Calculated properties

Formula	System	Theory	Remark	Result
breaking of the silicon–silicon bond in Si(SiH3)F2-SiH3 (a molecular model of silicon) by the F⁻ anion with the NH4⁺ cation in water	associative mechanism, 3 additional explicit waters, preformed etchant complex at 1 mol/L	ωB97M-V/SMD//B3LYP-D4	this method missed its lab check	Gibbs energy barrier at 25 °C (largest rise from the reactants or any minimum reached first) 61.5 kJ/mol; log10 of the Eyring rate per bond in s⁻¹ (25 °C, 1 mol/L of preassociated etchant) 2.0
Si(111), with one H on each top Si atom, then modified (H replaced by F: 7.8 per nm²)	recoil ejection of F from the surface, kick along the outward normal to the F atom, which has 1 F-Si bond to the surface and is outermost, 1.15 nm² cell at 0 K	r²SCAN molecular dynamics	not checked against measurements	outward kinetic energy left to the F once it has escaped (estimated after a recoil of 6.778 eV) 0.15 eV; outward kinetic energy left to the F once it has escaped (estimated after a recoil of 8.312 eV) 1.99 eV
amorphous In-Zn-O with In:Zn = 1:2	Zn atom (bonded to 4 O; 3.94 Å from the defect) at interstitial H (charge -1; as H on metal; nearest metals Zn at 1.6 Å, In at 1.9 Å, Zn at 2.7 Å, Zn at 2.8 Å and Zn at 2.8 Å)	LAK on r²SCAN geometries	such values missed their lab check; a learned potential made the glass; the structure isn't a minimum in HSE06; usually not the lowest form at this charge	quadrupole coupling C_Q of ⁶⁷Zn 26.2 MHz
gas-phase silylation Rh(acac)3 + SiH4 → Rh(SiH3)(acac)2 + Hacac	Hacac: acetylacetone (enol), acac: acetylacetonate	PBE0-D3(BJ)//ωB97X-D3(BJ)	not checked against measurements; part of the path wasn't followed, so the barrier may be higher	activation enthalpy at 298 K (from separated reactants, singlet path) 102.0 kJ/mol